Calculated properties

rutile VO2, (001) face, thickness t = 5.7 Å by rev-vdW-DF2 (remark: doubtful: it includes the strain energy of another functional's geometry) → γ_surf 1.3 J/m²